Ba2Se3 (Cmc21), (010)-oriented surface, 13.2 Å film | MACE-MPA-0 (machine-learned potential) | surface energy 0.3 J m-2
Fe2Ni2PdPt (P4/mmm), (110)-oriented surface, 7.4 Å film | r2SCAN | surface energy 2.1 J m-2
BaTiSe3 (barium titanium selenide) (P3m1), (11-20)-oriented surface, 4.5 Å film | PBEsol | surface energy 0.1 J m-2
Hf5Te4 (I4/m), (101)-oriented surface, 10.5 Å film | r²SCAN+D3(BJ) | surface energy 1.5 J m-2
Cl2K (C2/m), (010)-oriented surface, 8.7 Å film | MACE-MPA-0 (machine-learned potential) | surface energy 0.2 J m-2
Ba5Mg (C2/m), (100) surface, 13.6 Å film | PBEsol | surface energy 0.4 J m-2
Cd3Zr (Pm-3m), (111)-oriented surface, 7.5 Å film | HSE03 (remark: doubtful: it includes the strain energy of another functional's geometry) | surface energy 1.2 J m-2
CuGeO3 (copper germanate) (P21/c), (010)-oriented surface, 13.5 Å film | HISS (remark: doubtful: it includes the strain energy of another functional's geometry) | surface energy 1.3 J m-2
Al2Sc3Zn4 (C2/m), (010)-oriented surface, 4.3 Å film | r2SCAN (remark: doubtful: the cells may differ in a second way, such as a distortion that only some of them made, so their differences needn't come from the stated change) | surface energy 1.4 J m-2
Gd2Te3 (Pnma), (001) surface, 11.6 Å film | LDA+U (remark: doubtful: it includes the strain energy of another functional's geometry) | surface energy 0.9 J m-2
HgI2Mg (R-3m), (11-20)-oriented surface, 12.3 Å film | r2SCAN | surface energy 0.1 J m-2
Bi4SY5 (I4/m), (110)-oriented surface, 6.8 Å film | HSE06 (remark: doubtful: it includes the strain energy of another functional's geometry) | surface energy 0.8 J m-2
MgPd4Sc2Sn (R-3m), (11-20)-oriented surface, 9.1 Å film | PET-MAD-S 1.6 (machine-learned potential) | surface energy 1.2 J m-2
GaMnSn (I4/mmm), (001)-oriented surface, 6.1 Å film | LDA (remark: doubtful: it includes the strain energy of another functional's geometry) | surface energy 1.1 J m-2
Ca4IrZn (C2/c), (001)-oriented surface, 11.0 Å film | r2SCAN (remark: doubtful: it includes the strain energy of another functional's geometry) | surface energy 0.8 J m-2
ScTiAg4 (P4/mmm), (101) surface, 12.8 Å film | r2SCAN | surface energy 1.6 J m-2
Co2Ge2La2N (C2/m), (010)-oriented surface, 3.9 Å film | vdW-DF3-opt2 (remark: doubtful: it includes the strain energy of another functional's geometry) | surface energy 1.5 J m-2
Fe3Ta2V (P63/mmc), (10-10)-oriented surface, 8.4 Å film | r2SCAN (remark: doubtful: it includes the strain energy of another functional's geometry) | surface energy 3.0 J m-2
Pd4Te (P-421c), (001)-oriented surface, 8.6 Å film | r²SCAN+SOC (remark: doubtful: it includes the strain energy of another functional's geometry) | surface energy 1.1 J m-2
Co4Pd2Ni (R3m), (11-20) surface, 3.9 Å film | r2SCAN | surface energy 2.0 J m-2
CoPTe (P21/c), (100)-oriented surface, 11.5 Å film | OFR2 (remark: doubtful: it includes the strain energy of another functional's geometry) | surface energy 0.5 J m-2
FeZn2 (Cmcm), (001) surface, 10.5 Å film | r2SCAN | surface energy 1.4 J m-2
Mg4Sr (I4/m), (110)-oriented surface, 20.3 Å film | MACE-MPA-0 (machine-learned potential) | surface energy 0.6 J m-2
Ni3Rh (Pmmn), (100)-oriented surface, 8.2 Å film | PET-OMat-S (machine-learned potential) | surface energy 1.9 J m-2